Computed values

Calculations on an O atom (bonded to 3 In and 1 Zn at 2.07 to 2.32 Å) in low-density amorphous InGaZnO4 (5.53 g/cm³) (quenched, defect-free, sample ID 1) with LAK on r2SCAN geometries (remark: such values missed their lab check; a learned potential made the glass) yield a ¹⁷O NMR quadrupolar coupling parameter C_Q of 2.73 MHz.